Computed values

With DFT-r2SCAN, we obtain for an O atom (bonded to 2 Ga and 1 Zn; to 3 Ga and 1 Zn without the defect; 2.01 Å from the defect) at an O vacancy (charge +2; the missing O was bonded to 1 In, 1 Ga and 2 Zn; nearest metals Ga at 2.2 Å, In at 2.4 Å, Zn at 2.7 Å, Zn at 2.9 Å and Ga at 3.3 Å) in amorphous InGaZnO4 (cooled at 270 K/ps) (remark: not checked against measurements; a learned potential made the glass; without the cell's charged background, about 0.2 eV higher per unit of positive charge; with the core hole its sign may differ) an initial-state O 1s core-level binding energy shift relative to the O average in the defect-free film of 0.79 eV and an initial-state O 1s core-level shift (CLS) from the same atom's binding energy in the pristine structure of 0.65 eV.
Calculations on an O atom (bonded to 1 In, 1 Ga and 2 Zn; 3.52 Å from the defect) at an O vacancy (charge +2; the missing O was bonded to 3 In and 1 Ga; nearest metals In at 2.0 Å, In at 2.4 Å, In at 2.7 Å, Ga at 2.9 Å and In at 3.2 Å) in amorphous In-Ga-Zn oxide (In:Ga:Zn = 4:2:3) with DFT-r2SCAN (remark: not checked against measurements; a learned potential made the glass; without the cell's charged background, about 0.2 eV higher per unit of positive charge; with the core hole its sign may differ) yield an initial-state O 1s core-level binding energy shift relative to the O average in the defect-free film of -0.29 eV and an initial-state O 1s core-level shift (CLS) from the same atom's binding energy in the pristine structure of -0.16 eV.